Computed values

SevenNet-l3i5 (machine-learned potential) predicts that tetragonal CaSnO2S (P4mm) has a V/N of 17.6 Å³/atom.